Calculated properties

We ran PBE on LuTiO$_3$Cl (C2/m) and found that its volume per atom is 14.7 Å³/atom.

We ran PBE on Ti$_2$Mo$_2$CN (I-4m2) (remark: without LO-TO splitting) and found that its highest phonon wavenumber at q = 0 (without LO–TO splitting) is 734 cm^-1.

We ran vdW-DF-cx on Sr$_2$HfTiO$_6$ (Fm-3m) and found that its E$_{form}$ is -3.56 eV/atom.

We ran HSE03 on ScInAl$_6$N$_8$ (Cm) and found that its calculated band-gap energy is 3.53 eV.

We ran revPBE on Bi substituting for Hf (site 1 of 2) in Hf3ZrO8 (Pmm2) (1 in 6) and found that its total spin moment m$_s$ of the cell is 0.999 Bohr magnetons and its largest local magnetic moment (spin contribution) is 0.169 Bohr magnetons.

When W$_2$Cr$_2$PN$_3$ (P3m1) is calculated with r2SCAN, the N(E) within ~0.4 eV of E$_F$ is 0.631 states/eV per atom.

When rock-salt CaS (Fm-3m) is calculated with PBE, the calculated band-gap energy is 2.41 eV. In experiments on it, the band gap is 4.41 eV.

When a 2D form of GeCrTe$_3$ (R-3) (2 layers) is calculated with r2SCAN+D3(BJ), the ionization energy is 5.17 eV.